First-principles data

1. rhombohedral WTeO6 (space group R-3), Ta_{Te} defect, (0001) biaxial strain ε∥ = +1% (ordered-cell indexing), 1 of 4 sublattice sites: LDA (remark: doubtful: the moment doesn't fit the electron count, so bands are partly filled on this k-mesh) total magnetic moment per cell 0.735 μB, largest single-site spin moment (m_max) 0.027 μB
2. monoclinic GeSi3O8 (space group C2/m), N_{O} defect (site 1 of 3), 6.25% N doping: PBEsol total magnetic moment per cell 1 μB, largest single-site spin moment (m_max) 0.527 μB
3. Bi3SbTe6, Sn_{Bi} defect (site 2 of 3) in a sheet, 1/6 substitution: r2SCAN (remark: doubtful: the moment doesn't fit the electron count, so bands are partly filled on this k-mesh) total magnetic moment per cell 0.778 μB, largest single-site spin moment (m_max) 0.112 μB
4. Al2SeS, Cd_{Al} defect (next to 1 Al and 3 S) in a sheet, 7.14% Cd doping: LDA total magnetic moment per cell 1 μB, largest single-site spin moment (m_max) 0.240 μB
5. NiPS3 (space group C2/m), neutral S-on-Ni antisite, 30-atom cell: r2SCAN+rVV10 total magnetic moment per cell 2 μB, largest single-site spin moment (m_max) 1.417 μB
6. cubic lithium arsenide (space group Fm-3m), V_{Li}[0] defect (next to 8 Li), 64-atom supercell: PW91 (remark: doubtful) total magnetic moment per cell 0.001 μB, largest single-site spin moment (m_max) 0.000 μB
7. beta-silicon nitride, C_{N} defect (site 1 of 2), 1/16 substitution: PBEsol total magnetic moment per cell 1 μB, largest single-site spin moment (m_max) 0.222 μB
8. orthorhombic Zn2MgO3 (space group Pmm2), Ag_{Zn} defect (site 3 of 3), 12.5% Ag doping: PBEsol+D3(BJ) total magnetic moment per cell 0.998 μB, largest single-site spin moment (m_max) 0.283 μB